Calculated properties

r2SCAN gives La5Ti2O12 (C2/m) a number of electrons in occupied 5d states per La atom of 1.1, a mean energy of the filled lanthanum 5d states measured from the Fermi level of -1.89 eV, a number of electrons in occupied 4f states per La atom of 0.2, a mean energy of the filled lanthanum 4f states measured from the Fermi level of -0.95 eV, a number of electrons in occupied 3d states per Ti atom of 1.9 and a mean energy of the filled titanium 3d states measured from the Fermi level of -2.77 eV. r2SCAN gives orthorhombic Ta-Nb-In-Sn compound Ta2Nb10InSn3 (Pmmm) a number of electrons in occupied 5p states per In atom of 2.3, a mean energy of the filled indium 5p states measured from the Fermi level of -2.44 eV, a number of electrons in occupied 5s states per Sn atom of 1.2, a mean energy of the filled tin 5s states measured from the Fermi level of -8.40 eV, a number of electrons in occupied 5p states per Sn atom of 2.9 and a mean energy of the filled tin 5p states measured from the Fermi level of -3.27 eV.